Computed values

a single Al adatom at an A step (with a square microfacet) of Os(0001) / transition-state theory on r²SCAN+rVV10 (remark: this method missed its lab check on barriers) / jump rate per path over the step edge to the lower terrace at 25 °C 1.1e+10 s⁻¹ / jump rate per path over the step edge to the lower terrace at 100 °C 3.7e+10 s⁻¹ / jump rate per path over the step edge to the lower terrace at 250 °C 1.4e+11 s⁻¹
individual Zn adatom at the Cu(111) B-step with triangular microfacets / transition-state theory on RPBE with r²SCAN+rVV10's prefactor (remark: the same calculation in r2SCAN+rVV10 missed its lab check on barriers; only a scale, as the barrier is under 3 kT) / jump rate per path over the step edge to the lower terrace at 400 °C 1.7e+11 s⁻¹
isolated Sb adatom at a close-packed step edge of Ag(100) / transition-state theory on RPBE with r²SCAN+rVV10's prefactor (remark: the same calculation in r2SCAN+rVV10 missed its lab check on barriers) / jump rate per path over the step edge to the lower terrace at 25 °C 5.2e-06 s⁻¹ / jump rate per path over the step edge to the lower terrace at 100 °C 0.019 s⁻¹ / jump rate per path over the step edge to the lower terrace at 250 °C 210 s⁻¹ / jump rate per path over the step edge to the lower terrace at 400 °C 37000 s⁻¹
a single Cr adatom at a B step (with a triangular microfacet) of Ru(0001) / transition-state theory on r²SCAN+rVV10 with PBEsol's prefactor (remark: this method missed its lab check on barriers; the program warned about an electronic state; functionals disagree on its spin; the slab's magnetism may be an artefact) / jump rate per path over the step edge to the lower terrace at 25 °C 3000 s⁻¹ / jump rate per path over the step edge to the lower terrace at 100 °C 250000 s⁻¹ / jump rate per path over the step edge to the lower terrace at 250 °C 3.8e+07 s⁻¹ / jump rate per path over the step edge to the lower terrace at 400 °C 6.2e+08 s⁻¹